Computed values

We ran GGA-PBEsol on diffusion of titanium along the Σ3 (112)[1-10] symmetrical tilt grain boundary in body-centered cubic tungsten (remark: the same calculation in r2SCAN missed its lab check) and found that its migration energy of the Ti–vacancy pair on W sites along [1-10] is 1.67 eV and its migration energy of the Ti–vacancy pair on W sites along [11-1] is 1.58 eV.